With r2SCAN meta-GGA, we obtain for Hf on La's site next to Y on La's site in hexagonal La2O3 [P-3m1] (charge +1, on the O site with 4 La at 2.37 to 2.45 Å) an average Bader charge of 2 La atoms 3.6 Å from the defect center of 2.09 e, a QTAIM charge of a single La atom 3.9 Å away from the defect centre of 2.08 e, a QTAIM charge of a single La atom 4.0 Å away from the defect centre of 2.08 e, a QTAIM charge of a single La atom 4.3 Å away from the defect centre of 2.09 e, a QTAIM charge of a single La atom 4.4 Å away from the defect centre of 2.09 e and a QTAIM charge of a single O atom 4.5 Å away from the defect centre of -1.37 e.